We ran r²SCAN+U on AgMnCl3 in R-3 and found that its maximum atomic magnetic moment μ_max is 4.50 μ_B, its magnetization is 0.00 T and its energy of the lowest non-ferromagnetic order relative to the ferromagnetic state is -1 meV per magnetic atom.